We ran PBEsol ΔSCF on HSE06 geometries on a C atom (bonded to 4 Si at 1.86 to 1.91 Å; 2.2 Å from the defect's centre; 3.9 Å into the 4H-SiC from the interface at the Si face (0001) of 4H-SiC) at interstitial H (charge -1; 5.2 Å into the 4H-SiC from the interface at the Si face (0001) of 4H-SiC) in a stack of Al2O3/4H-SiC(0001) stack (remark: atoms' shifts narrowly missed their lab check; one small model of the interface) and found that its ΔE_B(C 1s) relative to the mean E_B inside the 4H-SiC without the defect is -0.54 eV, its initial-state C 1s CLS vs. the mean line of the defect-free 4H-SiC interior is -0.55 eV and its core-hole relaxation contribution to the C 1s chemical shift vs. the defect-free 4H-SiC interior average is 0.01 eV. We ran RPBE-D3//r2SCAN+rVV10 on SiH2(NEt2)2 adsorbed on fluorinated β-Ga2O3(010), with 2.9 terminal F and 8.7 bridging F per nm² (adsorbed as the whole molecule, 0.49 per square nanometre) (remark: not checked against measurements; the surface is metastable, as it has a lower form) and found that its E_ads (negative for stable adsorption) is -1.56 eV. When an ordered monolayer of the phosphonic acid C12H11O3P (R-PO(OH)2 → RPO3H* + ½ H2, R = biphenyl-4-yl) on bare Al(111) (3.63 molecules per nm², 1 per cell) is calculated with BEEF-vdW on rev-vdW-DF2 geometries (remark: not checked against measurements), the bare-substrate work function is 4.29 eV. When the reaction CoCp(CO)2 → Co(C5H5)(CO)* + CO* (dissociative adsorption) on bare Cu(111) (0.88 nm² cell) is calculated with RPBE//r2SCAN+rVV10 (remark: not checked against measurements; a structure isn't fully relaxed), the adsorption energy of the reactant before it reacts (negative values mean binding) is 0.69 eV and the E(product) − E(separated reactants) is 0.49 eV.